r2SCAN on r2SCAN+rVV10 geometries run on a free-standing (110) film of 4 cation layers cut from non-polar orthorhombic (Pbcn) ZrO2, indexed on a 5.0 × 5.6 × 5.2 Å cell, bare (remark: not checked against measurements; the Pbcn crystal isn't quite a minimum; it may have no barrier to the lower form; only metastable) finished: surface formation energy (mean of both faces) = 1.48 J m-2, ΔE vs. bulk monoclinic (P21/c) = 578.2 meV per cation, absolute difference in E_vac between the top and bottom surfaces = 0.00 eV